Calculated properties

compound & symmetry & case & theory & remark & result \\
\hline
monoclinic HfO2 & P21/c & La on Hf's site next to Sc on Hf's site, charge -1, spin 1/2, about C1 symmetry, nucleus: La with 7 O at 2.23 to 2.47 Å, part of the defect, 2.35 Å from the atom with the most spin & DD-PBE0 on HSE06 geometries & this charge is never the stable one & local spin population from Voronoi analysis 0.025 electrons \\
c-Si & - & gallium at a substitutional site next to sulfur at a substitutional site, charge 0, spin 1/2, about C3v symmetry, nucleus: Si with 4 Si at 2.36 Å, 4.5 Å from the atom with the most spin, mean of 3 alike & DD-PBE0 on HSE06 geometries & probably depends on the cell's size & local spin population from Voronoi analysis 0.001 electrons \\
zinc-blende Si$_{0.5}$Ge$_{0.5}$ & - & rhenium incorporated on the silicon sublattice, an ordered alloy, charge 0, spin 1/2, about D2d symmetry, nucleus: Si with 4 Ge at 2.40 to 2.41 Å, 3.93 Å from the atom with the most spin, mean of 8 alike & r²SCAN on HSE06 geometries & - & local spin population from Voronoi analysis 0.021 electrons \\
ZrSiO$_{4}$ & I4$_{1}$/amd & lanthanum incorporated on the zirconium sublattice, charge +1, spin 1, about C1 symmetry, nucleus: Si with 4 O at 1.60 to 1.65 Å, 1.65 Å from the atom with the most spin & DD-PBE0 on HSE06 geometries & the defect's images may have set the spin's place & local spin population from Voronoi analysis -0.008 electrons \\
HfZrO4 & Pc & Y on Zr's site next to Y on Zr's site, polar orthorhombic phase, Hf and Zr in alternate (001) planes, charge -1, spin 1/2, about C1 symmetry, nucleus: Hf with 7 O at 2.05 to 2.21 Å, 2.17 Å from the atom with the most spin & PBEsol on HSE06 geometries & this charge is never the stable one & local spin population from Voronoi analysis -0.010 electrons \\
4H-SiC & - & magnesium incorporated on the silicon sublattice next to a native carbon interstitial, 4H polytype, charge +1, spin 1/2, on the quasi-cubic site of Si, about Cs symmetry, nucleus: Si with 4 C at 1.87 to 1.95 Å, 3.04 Å from the atom with the most spin, mean of 2 alike & PBEsol on HSE06 geometries & - & local spin population from Voronoi analysis 0.016 electrons \\
diamond-cubic Ge & - & silver at a substitutional site, at the measured lattice, charge -2, spin 1/2, about Cs symmetry, nucleus: Ge with 3 Ge at 2.43 to 2.45 Å and 1 Ag at 2.48 Å, with the most spin & hybrid DFT (HSE06) & probably depends on the cell's size; sensitive to the k-mesh & local spin population from Voronoi analysis 0.234 electrons; l = 0 projected spin population in the atom's PAW sphere 0.027 electrons; net p-electron spin within the atom's projector augmented-wave sphere 0.120 electrons \\
cassiterite (SnO$_{2}$) & - & fluorine incorporated on the oxygen sublattice next to nitrogen incorporated on the oxygen sublattice, charge +1, spin 1/2, about C2v symmetry, nucleus: F with 3 Sn at 2.16 to 2.24 Å, part of the defect, 2.66 Å from the atom with the most spin & r²SCAN on HSE06 geometries & - & local spin population from Voronoi analysis -0.003 electrons \\
zinc-blende GaAs & F$\bar{4}$3m & oxygen incorporated on the arsenic sublattice next to hydrogen at an interstitial site, charge +1, spin 1/2, about Cs symmetry, nucleus: As with 4 Ga at 2.45 Å, 6.09 Å from the atom with the most spin, mean of 2 alike & PBEsol on HSE06 geometries & this charge is never the stable one & local spin population from Voronoi analysis 0.018 electrons \\
beta-Si3N4 & P63/m & C on Si's site next to Ti on Si's site, charge -1, spin 1/2, about Cs symmetry, nucleus: Si with 4 N at 1.71 to 1.73 Å, 3.15 Å from the atom with the most spin & r²SCAN on HSE06 geometries & - & local spin population from Voronoi analysis 0.005 electrons \\
wurtzite AlN & - & yttrium incorporated on the aluminum sublattice next to a missing nitrogen atom, charge -1, spin 1, about Cs symmetry, nucleus: Y with 4 N at 2.20 to 2.89 Å, part of the defect and with the most spin & hybrid DFT (HSE06) & the ground state is unsure & local spin population from Voronoi analysis 0.491 electrons; l = 0 projected spin population in the atom's PAW sphere 0.008 electrons; net p-electron spin within the atom's projector augmented-wave sphere 0.137 electrons; d-projected spin magnetization within the atom's PAW sphere 0.362 electrons; atomic f spin population ρ$_{f}$ (PAW sphere) 0.012 electrons \\
cubic diamond (C) & - & palladium at a substitutional site, charge -2, spin 1, about C3v symmetry, nucleus: C with 4 C at 1.47 to 1.56 Å, 2.66 Å from the atom with the most spin, mean of 3 alike & r²SCAN on HSE06 geometries & - & local spin population from Voronoi analysis -0.005 electrons \\
hexagonal La$_{2}$O$_{3}$ & P$\bar{3}$m1 & nickel incorporated on the lanthanum sublattice, charge 0, spin 3/2, about C3v symmetry, nucleus: La with 7 O at 2.36 to 2.77 Å, 3.93 Å from the atom with the most spin, mean of 6 alike & hybrid DFT (HSE06) & - & local spin population from Voronoi analysis 0.004 electrons; net p-electron spin within the atom's projector augmented-wave sphere 0.002 electrons; d-projected spin magnetization within the atom's PAW sphere 0.001 electrons; atomic f spin population ρ$_{f}$ (PAW sphere) 0.001 electrons \\
cubic Y$_{2}$O$_{3}$ & - & fluorine incorporated on the oxygen sublattice next to nitrogen incorporated on the oxygen sublattice, charge -1, spin 1/2, about C1 symmetry, nucleus: F with 4 Y at 2.30 to 2.46 Å, part of the defect, 2.32 Å from the atom with the most spin & hybrid DFT (HSE06) & this charge is never the stable one & local spin population from Voronoi analysis 0.096 electrons; l = 0 projected spin population in the atom's PAW sphere 0.002 electrons; net p-electron spin within the atom's projector augmented-wave sphere 0.011 electrons \\
monoclinic ZrO$_{2}$ & - & chlorine incorporated on the oxygen sublattice next to gallium incorporated on the zirconium sublattice, charge -1, spin 1/2, on the O site with 3 Zr at a mean 2.09 Å, about C1 symmetry, nucleus: Zr with 7 O at 2.07 to 2.27 Å, 3.18 Å from the atom with the most spin & DD-PBE0 on HSE06 geometries & this charge is never the stable one & local spin population from Voronoi analysis 0.173 electrons \\
zinc-blende GaP & F$\bar{4}$3m & nitrogen incorporated on the phosphorus sublattice next to a missing gallium atom, charge -2, spin 1/2, about C1 symmetry, nucleus: P with 3 Ga at 2.33 to 2.37 Å, 3.44 Å from the atom with the most spin & DD-PBE0 on HSE06 geometries & - & local spin population from Voronoi analysis 0.259 electrons \\